Calculated properties

insertion reaction Sn(CH3)4 + SiF2 → Sn(SiF2CH3)(CH3)3 in the gas phase / PW6B95-D3(BJ)//ωB97X-D3(BJ) (remark: the same calculation in ωB97M-V missed its lab check on activation energies) / enthalpy of the singlet transition state relative to the separated reactants at 298 K 65.7 kJ mol⁻¹
the gas-phase protolysis W(OH)2F4 + H2O → W(OH)3F3 + HF / ωB97M-V//ωB97X-D3(BJ) (remark: this method missed its lab check on activation energies) / enthalpy of the singlet transition state relative to the separated reactants at 298 K 50.2 kJ mol⁻¹
formation of SiH(CH2)(CH3)2 and HCl from SiH(CH3)3 and a free Cl atom via gas-phase abstraction / r²SCAN-D4//ωB97X-D3(BJ) (remark: the same calculation in ωB97M-V missed its lab check on activation energies; the saddle lies below the separated products) / enthalpy barrier at 298 K with respect to the free reactants on the doublet potential energy surface -46.4 kJ mol⁻¹
the gas-phase ligand exchange SiH3N(CH3)2 + BBr3 → SiH2BrN(CH3)2 + BHBr2 / PBE0-D3(BJ)//ωB97X-D3(BJ) (remark: not checked against measurements) / enthalpy of the singlet transition state relative to the separated reactants at 298 K 11.2 kJ mol⁻¹
the gas-phase insertion WH2Cp2 + SiF2 → WH(SiHF2)Cp2 / r²SCAN-D4//ωB97X-D3(BJ) (remark: the same calculation in ωB97M-V missed its lab check on activation energies) / enthalpy of the singlet transition state relative to the separated reactants at 298 K 62.9 kJ mol⁻¹
ligand redistribution SiHCl(CH3)2(g) + AlH3(g) → SiH2ClCH3(g) + AlH2(CH3)(g) / CCSD(T)//ωB97X-D3(BJ) (remark: not checked against measurements) / enthalpy of the singlet transition state relative to the separated reactants at 298 K 83.5 kJ mol⁻¹
gas-phase formation of WO(PH2)F3 and HF from WOF4 and PH3 by protonolysis / PBE0-D3(BJ)//ωB97X-D3(BJ) (remark: the same calculation in ωB97M-V missed its lab check on activation energies) / enthalpy of the singlet transition state relative to the separated reactants at 298 K 100.4 kJ mol⁻¹
gas-phase protolysis PtH(CH3)2Cp + H2 → PtH2(CH3)Cp + CH4 / CCSD(T)//ωB97X-D3(BJ) (remark: the same calculation in ωB97M-V missed its lab check on activation energies; part of the path wasn't followed, so the barrier may be higher; its basis overbinds saddles with such heavy atoms, so the barrier is probably too low) / enthalpy of the singlet transition state relative to the separated reactants at 298 K 190.2 kJ mol⁻¹
the gas-phase protolysis Ir(acac)(cod) + HCOOH → Ir(HCOO)(cod) + Hacac, Hacac: acetylacetone (enol), acac: acetylacetonate, cod: 1,5-cyclooctadiene / r²SCAN-D4//ωB97X-D3(BJ) (remark: the same calculation in ωB97M-V missed its lab check on activation energies; the saddle lies below the separated products) / enthalpy of the singlet transition state relative to the separated reactants at 298 K -15.1 kJ mol⁻¹
gas-phase abstraction Cu(Me-amd) + O → Cu(CH3NC(CH3)NCH2) + OH, Me-amd: N,N'-dimethylacetamidinate / ωB97M-V//ωB97X-D3(BJ) (remark: this method missed its lab check on activation energies; the saddle lies below the separated products) / ΔH‡(298 K) relative to separated reactants on the triplet surface -157.0 kJ mol⁻¹
gas-phase oxidative addition Pt(acac)2 + N2H4 → Pt(acac)2(NH2)2, acac: acetylacetonate / PBE0-D3(BJ)//ωB97X-D3(BJ) (remark: the same calculation in ωB97M-V missed its lab check on activation energies; spin-contaminated) / enthalpy of the singlet transition state relative to the separated reactants at 298 K 231.0 kJ mol⁻¹
the gas-phase ligand exchange HfH3F + SiH4 → HfH4 + SiH3F / PW6B95-D3(BJ)//ωB97X-D3(BJ) (remark: not checked against measurements; the saddle lies below the separated products) / enthalpy of the singlet transition state relative to the separated reactants at 298 K 98.8 kJ mol⁻¹
gas-phase silyl group transfer between HfI4 and Si2Cl6 producing Hf(SiCl3)I3 and SiCl3I / ωB97M-V//ωB97X-D3(BJ) (remark: not checked against measurements) / enthalpy of the singlet transition state relative to the separated reactants at 298 K 180.4 kJ mol⁻¹
the gas-phase oxidative addition Rh(Me-amd)(CO)2 + H2S → RhH(Me-amd)(SH)(CO)2, Me-amd: N,N'-dimethylacetamidinate / PW6B95-D3(BJ)//ωB97X-D3(BJ) (remark: the same calculation in ωB97M-V missed its lab check on activation energies) / enthalpy of the singlet transition state relative to the separated reactants at 298 K 72.4 kJ mol⁻¹
gas-phase protolysis Nb((CH3)3CN)(N(CH3)2)3 + N2H4 → Nb((CH3)3CN)(N(CH3)2)2(NH2NH) + HN(CH3)2 / ωB97M-V//ωB97X-D3(BJ) (remark: this method missed its lab check on activation energies) / enthalpy of the singlet transition state relative to the separated reactants at 298 K 8.1 kJ mol⁻¹
the gas-phase protolysis Ru(MeCp)2 + HCl → Ru(MeCp)Cl + MeCpH, MeCpH: 1-methylcyclopentadiene / ωB97M-V//ωB97X-D3(BJ) (remark: this method missed its lab check on activation energies; the saddle lies below the separated products) / enthalpy of the singlet transition state relative to the separated reactants at 298 K 139.0 kJ mol⁻¹
gas-phase ligand exchange Rh(hfac)(CO)2 + SiH2Cl2 → RhH(CO)2 + SiHCl2OC(CF3)(CHC(CF3)(O)), hfac: hexafluoroacetylacetonate / ωB97M-V//ωB97X-D3(BJ) (remark: not checked against measurements; the saddle lies below the separated products) / enthalpy of the singlet transition state relative to the separated reactants at 298 K 79.2 kJ mol⁻¹
gas-phase silylation Ir(acac)3 + SiH4 → Ir(SiH3)(acac)2 + Hacac, Hacac: acetylacetone (enol), acac: acetylacetonate / r²SCAN-D4//ωB97X-D3(BJ) (remark: not checked against measurements; part of the path wasn't followed, so the barrier may be higher) / enthalpy of the singlet transition state relative to the separated reactants at 298 K 65.3 kJ mol⁻¹
vapor-phase oxidative addition (OA) step PtCl2(CO) + H2S → PtH(SH)Cl2(CO) / CCSD(T)//ωB97X-D3(BJ) (remark: the same calculation in ωB97M-V missed its lab check on activation energies; the saddle lies below the product; its basis overbinds saddles with such heavy atoms, so the barrier is probably too low) / enthalpy of the singlet transition state relative to the separated reactants at 298 K -30.2 kJ mol⁻¹
ligand redistribution SiHCl3(g) + In(CH3)3(g) → SiHCl2CH3(g) + In(CH3)2Cl(g) / PBE0-D3(BJ)//ωB97X-D3(BJ) (remark: not checked against measurements) / enthalpy of the singlet transition state relative to the separated reactants at 298 K 68.1 kJ mol⁻¹
gas-phase oxidative addition of N2H4 to the N,N'-dimethylacetamidinate complex Ir(Me-amd)(CO)2, forming Ir(Me-amd)(NH2)2(CO)2, Me-amd: N,N'-dimethylacetamidinate / ωB97M-V//ωB97X-D3(BJ) (remark: this method missed its lab check on activation energies; spin-contaminated) / enthalpy of the singlet transition state relative to the separated reactants at 298 K 201.4 kJ mol⁻¹
gas-phase reaction Hf(MeCp)2(CH3)2 + Si(OH)(CH3)(OSiH3)2 → Hf(OSi(CH3)(OSiH3)2)(MeCp)(CH3)2 + MeCpH, second reactant: a molecular model of a silanol beside a methyl; surface modeled: a low-k organosilicate; MeCpH: 1-methylcyclopentadiene / r²SCAN-D4//ωB97X-D3(BJ) (remark: not checked against measurements; part of the path wasn't followed, so the barrier may be higher) / enthalpy of the singlet transition state relative to the separated reactants at 298 K 35.1 kJ mol⁻¹
addition channel of the gas-phase MoOCl3 + N2H4 reaction leading to Mo(NH2NH)(OH)Cl3 / PBE0-D3(BJ)//ωB97X-D3(BJ) (remark: not checked against measurements) / enthalpy barrier at 298 K with respect to the free reactants on the doublet potential energy surface 27.9 kJ mol⁻¹
gas-phase oxidative addition Ir(EtCp)(CO) + CH3CH2I → Ir(C2H5)(EtCp)I(CO) / ωB97M-V//ωB97X-D3(BJ) (remark: this method missed its lab check on activation energies; strong spin-orbit coupling is left out; backside and radical paths weren't searched) / enthalpy of the singlet transition state relative to the separated reactants at 298 K -28.2 kJ mol⁻¹
the gas-phase ligand exchange Pt(acac)2 + AlI3 → Pt(acac)I + Al(acac)I2, acac: acetylacetonate / PBE0-D3(BJ)//ωB97X-D3(BJ) (remark: not checked against measurements; a far lower saddle may exist) / enthalpy of the singlet transition state relative to the separated reactants at 298 K -2.1 kJ mol⁻¹
gas-phase protolysis Rh(acac)(cod) + (CH3)2NNH2 → Rh(CH3N(CH3)NH)(cod) + Hacac, Hacac: acetylacetone (enol), acac: acetylacetonate, cod: 1,5-cyclooctadiene / PBE0-D3(BJ)//ωB97X-D3(BJ) (remark: the same calculation in ωB97M-V missed its lab check on activation energies; the saddle lies below the separated products) / enthalpy of the singlet transition state relative to the separated reactants at 298 K 75.4 kJ mol⁻¹
reaction of Ni(tmeda)Cl2 with F in the gas phase to form Ni(CH3N(CH3)CH2CHN(CH3)CH3)Cl2 + HF, tmeda: tetramethylethylenediamine / ωB97M-V//ωB97X-D3(BJ) (remark: this method missed its lab check on activation energies; spin-contaminated; part of the path wasn't followed, so the barrier may be higher) / enthalpy barrier at 298 K with respect to the free reactants on the doublet potential energy surface -100.2 kJ mol⁻¹
the gas-phase protolysis VCl4 + HI → VCl3I + HCl / PW6B95-D3(BJ)//ωB97X-D3(BJ) (remark: the same calculation in ωB97M-V missed its lab check on activation energies) / enthalpy barrier at 298 K with respect to the free reactants on the doublet potential energy surface 57.9 kJ mol⁻¹
gas-phase formation of Sn(CH3)3(PH2) and CH4 from Sn(CH3)4 and PH3 by protonolysis / PBE0-D3(BJ)//ωB97X-D3(BJ) (remark: the same calculation in ωB97M-V missed its lab check on activation energies) / enthalpy of the singlet transition state relative to the separated reactants at 298 K 207.5 kJ mol⁻¹
gas-phase formation of RuF4I and HF from RuF5 and HI by protonolysis / PBE0-D3(BJ)//ωB97X-D3(BJ) (remark: the same calculation in ωB97M-V missed its lab check on activation energies) / ΔH‡ for the quartet channel at T = 298 K referenced to the isolated reactants -61.8 kJ mol⁻¹
gas-phase formation of Zn(NH2)2 and C2H6 from Zn(C2H5)(NH2) and NH3 by protonolysis / PBE0-D3(BJ)//ωB97X-D3(BJ) (remark: the same calculation in ωB97M-V missed its lab check on activation energies) / enthalpy of the singlet transition state relative to the separated reactants at 298 K 95.3 kJ mol⁻¹
the gas-phase protolysis SiCl(CH3)(OH)2 + H2O → SiCl(OH)3 + CH4 / CCSD(T)//ωB97X-D3(BJ) (remark: the same calculation in ωB97M-V missed its lab check on activation energies; a lower saddle may exist) / enthalpy of the singlet transition state relative to the separated reactants at 298 K 163.7 kJ mol⁻¹